compound & space group & method & remark & result & experimental value \\
\hline
Sr$_{3}$Co$_{2}$TiO$_{9}$ & C2, no. 5 & r2SCAN+U & - & plasma frequency 1.05 eV; rms Fermi velocity 2.33 ×10⁵ m/s; resistivity times mean free path 129 ×10⁻¹⁶ Ω m²; lowest plasma frequency 0.82 eV; highest plasma frequency 1.38 eV; resistivity times mean free path along best axis 76.3 ×10⁻¹⁶ Ω m² & - \\
ordered Mg$_{0.5}$Zn$_{1.5}$Pd & C2/c, no. 15 & r²SCAN & - & field gradient Vzz (Mg) -0.88 ×10²¹ V/m²; field gradient's asymmetry (Mg) 0.62; quadrupole coupling size (Mg) 4.23 MHz; highest NQR line (Mg) 1.19 MHz; field gradient Vzz (Pd) -2.55 ×10²¹ V/m²; field gradient's asymmetry (Pd) 0.71 & - \\
PrIr2Ge2 & P4/nmm & r²SCAN & - & resistivity times mean free path along worst axis 42.2 ×10⁻¹⁶ Ω m² & - \\
IrAuZn$_{2}$ & I4/mmm, no. 139 & r²SCAN & - & nearest neighbours (Au–Zn) 2.68 Å; nearest neighbours (Ir–Zn) 2.68 Å & - \\
Mg$_{2}$HfRh$_{4}$Ga & P4/mmm, no. 123 & r²SCAN & - & mean Bader charge (Mg) 1.59 e; mean Bader charge (Hf) 1.65 e; mean Bader charge (Rh) -1.31 e; mean Bader charge (Ga) 0.41 e & - \\
Na$_{2}$S$_{2}$O$_{6}$ & P$\bar{3}$1m, no. 162 & r²SCAN & - & formation energy -1.68 eV/atom & Na2S2O6 (phase not stated): formation enthalpy -399.9 kcal/mol (298 K) \\
SrCrF$_{6}$ & C2/m, no. 12 & r2SCAN+U & - & formation energy -3.31 eV/atom & - \\
Al$_{2}$TeS$_{4}$ & I4/m, no. 87 & r²SCAN & - & bulk over shear modulus 0.98; longitudinal sound speed 4.18 km/s; transverse sound speed 2.75 km/s; mean sound speed 3.01 km/s; Debye temperature 311 K; minimum lattice thermal conductivity 0.65 W/(m K) & - \\
C$_{4}$H$_{6}$DyFO$_{6}$ & C2/m, no. 12 & r2SCAN+rVV10 & 4f levels left out & gap slope with pressure -97.0 meV/GPa; calculated gap slope with log volume 2.72 eV; calculated least direct gap slope with log volume 1.18 eV; hydrostatic bulk modulus 28.0 GPa & - \\
LaIrGe & Pnma, no. 62 & r²SCAN & - & mean Bader charge (La) 1.46 e; mean Bader charge (Ir) -1.32 e; mean Bader charge (Ge) -0.14 e & - \\
Y$_{2}$CoAlO$_{6}$ & P2$_{1}$/c, no. 14 & r2SCAN+U & - & electron density of states mass 5.9 m_e; effective density of conduction states at 300 K 3.6e+20 per cm³; distance to the next conduction band 0.00 eV; hole mass 3.7 m_e; hole density of states mass 6.2 m_e; effective density of valence states at 300 K 3.9e+20 per cm³ & - \\
Y$_{3}$Co$_{4}$ & Immm, no. 71 & r²SCAN & - & largest spin moment within a sphere 1.54 μB & - \\